Calculated properties

α-cristobalite SiO2(101) slab with 4.9 single Si–OH groups per square nanometer of surface, reaction Mg-O-H* + SiMe3(NMe2) → Mg-O-SiMe3* + HNMe2 (next cycle's ligand exchange; following O-H* + MgCp2 → O-Mg(C5H5)* + CpH and then O-Mg(C5H5)* + H2O → O-Mg(OH)* + CpH; the grafted Mg is bonded to two O and one OH of the surface), A_cell = 1.63 nm² | r2SCAN+rVV10 (remark: this method missed its lab check on barriers; a higher saddle may lie on the way; the reference surface relaxed to a lower form; the saddle covers only part of the step; the starting fragment isn't quite the equation's) | activation barrier (from the adsorbed state) 0.57 eV | transition-state energy (relative to the separated reactants) -0.48 eV